Simulation summary

At the r2SCAN level, InAs (#216) (under (111)[1-10] shear, all other stress components relaxed) shows a length of the most stretched In–As bond at 0% shear strain of 2.646 angstrom, a length of the most stretched In–As bond at 1.4% shear strain of 2.646 angstrom, a length of the most stretched In–As bond at 3.5% shear strain of 2.647 angstrom, a length of the most stretched In–As bond at 7% shear strain of 2.650 angstrom, a length of the most stretched In–As bond at 10.5% shear strain of 2.655 angstrom and a length of the most stretched In–As bond at 14% shear strain of 2.663 angstrom.